crystal & system & functional & result \\
\hline
gaseous Ta(NH2)2 & name: diamidotantalum & ωB97M-V//ωB97X-D3(BJ) & Ta 5d share of the extra electron's orbital in the relaxed anion 94 %; root-mean-square radius of the extra electron's orbital in the relaxed anion 1.5 Å \\
gaseous TaMe4 & name: tetramethyltantalum & ωB97M-V//ωB97X-D3(BJ) & Ta 5d share of the extra electron's orbital in the relaxed anion 85 %; H 1s share of the extra electron's orbital in the relaxed anion 11 %; root-mean-square radius of the extra electron's orbital in the relaxed anion 1.6 Å \\
gaseous Ta(SH)5 & name: pentakis(sulfanyl)tantalum & ωB97M-V//ωB97X-D3(BJ) & Ta 5d share of the extra electron's orbital in the relaxed anion 80 %; H 1s share of the extra electron's orbital in the relaxed anion 8 %; S 3p share of the extra electron's orbital in the relaxed anion 5 %; share of the extra electron's orbital in the relaxed anion that lies outside the free atoms' occupied shells 4 %; root-mean-square radius of the extra electron's orbital in the relaxed anion 1.7 Å \\